{"formula": "the transition state of the gas-phase reaction Si(CH3)3(N(CH3)2) + SiH3NHSiH3 → Si(CH3)3(N(SiH3)2) + HN(CH3)2", "case": "singlet path; second reactant: a molecular model of an imide bridge; surface modeled: silicon nitride", "xc": "ωB97X-D3(BJ)", "magnitude of the imaginary frequency [cm-1]": 146, "total Hirshfeld charge on the first reactant's atoms [e]": 0.37}
{"formula": "the transition state of the gas-phase oxidative addition IrCp(CO) + CH4 → IrH(CH3)Cp(CO)", "case": "triplet path", "xc": "ωB97X-D3(BJ)", "magnitude of the imaginary frequency [cm-1]": 912, "total Hirshfeld charge on the first reactant's atoms [e]": 0.00, "net spin population on the first reactant's atoms": 1.79}
{"formula": "[HfCl4···cyclo-(NHSiH2NHSiH2)]‡ transition state on the gas-phase pathway to Hf(NHSiH2NHSiH2Cl)Cl3", "case": "singlet path; second reactant: a molecular model of a silazane ring of two Si; surface modeled: silicon nitride", "xc": "ωB97X-D3(BJ)", "magnitude of the imaginary frequency [cm-1]": 91, "total Hirshfeld charge on the first reactant's atoms [e]": -0.06}
{"formula": "the transition state of the gas-phase reaction HfCl4 + SiH3OH → Hf(OSiH3)Cl3 + HCl", "case": "singlet path; second reactant: a molecular model of a lone silanol, in its smallest model; surface modeled: silica", "xc": "ωB97X-D3(BJ)", "magnitude of the imaginary frequency [cm-1]": 551, "total Hirshfeld charge on the first reactant's atoms [e]": 0.02}
{"formula": "transition state of the gas-phase oxidative addition CoCp(CO) + H2O → CoHCp(OH)(CO)", "case": "via the spin-singlet route", "xc": "ωB97X-D3(BJ)", "magnitude of the imaginary frequency [cm-1]": 1093, "total Hirshfeld charge on the first reactant's atoms [e]": 0.13}
{"formula": "the transition state of the gas-phase addition MoOF4 + SiH4 → MoH(SiH3O)F4", "case": "singlet path", "xc": "ωB97X-D3(BJ)", "magnitude of the imaginary frequency [cm-1]": 417, "Mo-Si distance (additional bond between the two reactants) [Å]": 2.87, "Mo-Si Mayer bond order (additional bond between the two reactants)": 0.27, "total Hirshfeld charge on the first reactant's atoms [e]": -0.07}
{"formula": "transition-state structure for vapor-phase formation of MoO2Br and SiBr(OSiH3)3 from MoO2Br2 and Si(OSiH3)3", "case": "doublet path; second reactant: a molecular model of an E′ centre, which is a threefold Si with an unpaired electron; surface modeled: silica", "xc": "ωB97X-D3(BJ)", "magnitude of the imaginary frequency [cm-1]": 173, "total Hirshfeld charge on the first reactant's atoms [e]": 0.05, "net spin population on the first reactant's atoms": 0.25}
{"formula": "the transition state of the gas-phase reaction HfI4 + C6H5OH → Hf(OC6H5)I3 + HI", "case": "singlet path; second reactant: a molecular model of a phenolic hydroxyl; surface modeled: an oxidised carbon mask, or a resist", "xc": "ωB97X-D3(BJ)", "magnitude of the imaginary frequency [cm-1]": 694, "total Hirshfeld charge on the first reactant's atoms [e]": 0.02}